First-principles data

At the r2SCAN level, RuB2 (Pmmn) shows a stiffness coefficient c44 of 219 GPa, a stiffness coefficient c55 of 112 GPa and a stiffness coefficient c66 of 186 GPa.

At the r2SCAN+rVV10 level, triclinic C8H9NO2S (P-1, #2) shows a stiffness coefficient c24 of 1.9 GPa, a stiffness coefficient c25 of 4.0 GPa, a stiffness coefficient c26 of 1.2 GPa, a stiffness coefficient c34 of -5.0 GPa, a stiffness coefficient c35 of 7.4 GPa and a stiffness coefficient c36 of -1.2 GPa.